{"compound": "Hf2V2O8(SO4)", "space_group": "Cc", "method": "r²SCAN + spin-orbit coupling", "hole-band spin splitting [meV]": 0.00, "energy separation of the spin-split conduction bands [meV]": 3}
{"compound": "Ba3YIn2O6", "space_group": "P-3m1", "method": "r²SCAN", "N(E_F) [per eV per atom]": 0.23}
{"compound": "Ba2OsO5(OH)", "space_group": "Cm", "method": "r²SCAN", "largest sphere-integrated spin magnetic moment [μ_B]": 0.35}
{"compound": "Mg2PdAu", "space_group": "P4/mmm", "method": "r²SCAN", "theoretical electronic band gap [eV]": 0.00}
{"compound": "C6H4Cl5NSTe2", "space_group": "P-1", "method": "r²SCAN+rVV10", "C 2p orbital occupancy per atom": 2.7, "carbon 2p band centre (filled states only, valence band top at zero) [eV]": -4.70, "H 1s orbital occupancy per atom": 0.7, "hydrogen 1s band centre (filled states only, valence band top at zero) [eV]": -5.47, "N 2p orbital occupancy per atom": 3.7, "nitrogen 2p band centre (filled states only, valence band top at zero) [eV]": -4.15}
{"compound": "YZnGa2", "space_group": "Cmcm", "method": "r²SCAN", "V_zz(Ga) [×10²¹ V/m²]": 3.88, "asymmetry parameter of the electric field gradient at Ga": 0.38, "magnitude of the Ga quadrupole coupling constant [MHz]": 16.0, "maximum gallium nuclear quadrupole resonance (NQR) frequency [MHz]": 8.22}
{"compound": "La2SnSe4", "space_group": "C2/m", "method": "r²SCAN+rVV10 shifted to the HSE06 gap", "theoretical onset energy in excess of the band gap E_g [eV]": 0.32, "threshold energy for direct absorption of 10 per micrometer [eV]": 2.24, "direct-transition absorption coefficient α(589 nm) [per μm]": 4.8, "η_max of an ideal 0.5 μm thick solar cell (direct transitions only) [%]": 21.0}
{"compound": "Sc5Mg4Pt4", "space_group": "I4/m", "method": "r²SCAN", "mean atomic volume [A^3/atom]": 19.4}